[HSE06] monoclinic HfO2 (P2_1/c), In_Hf-Y_Hf complex (remark: the host may rearrange around In_Hf–Y_Hf(0)): transition level above valence band (0/-2) = 1.17 eV, transition level below conduction band (0/-2) = 4.51 eV
[DD-RSH-CAM] BaTeS3 (Pnma), H_i: transition level above valence band (+1/-1) = 1.87 eV, transition level below conduction band (+1/-1) = 1.25 eV
[HSE06] VSr2N3 (C2/c), Mo_V (remark: further charges may be stable): transition level above valence band (+1/0) = 2.34 eV, transition level below conduction band (+1/0) = 0.19 eV
[HSE06] La3Ba4F17 (P1), H_i (remark: further charges may be stable): transition level above valence band (+1/-1) = 4.90 eV, transition level below conduction band (+1/-1) = 3.38 eV
[r2SCAN with HSE06 band edges] Al2GeO4F2 (Pnma), Cl on O's site, site 4c at 0.03 0.25 0.28: transition level above valence band (+1/0) = 4.63 eV, transition level below conduction band (+1/0) = 1.83 eV, transition level above valence band (0/-1) = 5.13 eV, transition level below conduction band (0/-1) = 1.34 eV
[DD-RSH-CAM] IrPTe (Pbca), H_i: transition level above valence band (+1/-1) = 0.92 eV, transition level below conduction band (+1/-1) = 0.42 eV
[HSE06] monoclinic ZrO2, La_Zr-Mg_Zr complex (remark: the host may rearrange around La_Zr–Mg_Zr(0); the host may rearrange around La_Zr–Mg_Zr(-1)): transition level above valence band (0/-1) = 0.95 eV, transition level below conduction band (0/-1) = 4.26 eV
[HSE06] La2ZnPtO6 (P21/c), Pt on Zn's site: transition level above valence band (+2/+1) = 1.71 eV, transition level below conduction band (+2/+1) = 1.64 eV, transition level above valence band (+1/0) = 2.13 eV, transition level below conduction band (+1/0) = 1.22 eV, transition level above valence band (0/-1) = 3.06 eV, transition level below conduction band (0/-1) = 0.29 eV
[HSE06] C8H13CdCl2N5O4 (P-1), v_H: transition level above valence band (+1/-1) = 2.25 eV, transition level below conduction band (+1/-1) = 2.20 eV
[HSE06] scheelite-type MoSrO4 (I4_1/a), Mo_Sr: transition level above valence band (+2/+1) = 2.27 eV, transition level below conduction band (+2/+1) = 2.98 eV, transition level above valence band (-1/-2) = 4.92 eV, transition level below conduction band (-1/-2) = 0.33 eV
[HSE06] Sc2Pr2BaO7 (P4_2/mnm), N_O, site 8j at 0.31 0.31 0.29 (remark: further charges may be stable; 4f levels left out): transition level above valence band (+3/+2) = 1.10 eV, transition level below conduction band (+3/+2) = 4.08 eV, transition level above valence band (+2/+1) = 1.43 eV, transition level below conduction band (+2/+1) = 3.74 eV, transition level above valence band (+1/0) = 1.66 eV, transition level below conduction band (+1/0) = 3.52 eV
[r2SCAN with HSE06 band edges] HfGe2O6 (C2/c), Mn on Hf's site (remark: further charges may be stable): transition level above valence band (0/-1) = 2.99 eV, transition level below conduction band (0/-1) = 2.97 eV, transition level above valence band (-1/-2) = 4.33 eV, transition level below conduction band (-1/-2) = 1.64 eV
[DD-RSH-CAM] HgCdO2 (R-3m), interstitial H: transition level above valence band (+1/0) = 2.79 eV, transition level below conduction band (+1/0) = 0.07 eV
[HSE06] Hf2CN4 (P-3m1), Tm_Hf (remark: 4f levels left out): transition level above valence band (+1/-1) = 0.47 eV, transition level below conduction band (+1/-1) = 3.07 eV
[r2SCAN+rVV10 with HSE06 band edges] Bi4Se3S3 (Pmc2_1), N_Se, site 2a at 0 0.05 0.71 (remark: further charges may be stable): transition level above valence band (+3/-1) = 0.40 eV, transition level below conduction band (+3/-1) = 1.29 eV
[r2SCAN] 4H-SiC, B_C-B_C complex (remark: B_C–B_C(+4) may not be converged; at or just beyond a band edge in HSE06): transition level above valence band (+4/+1) = -0.60 eV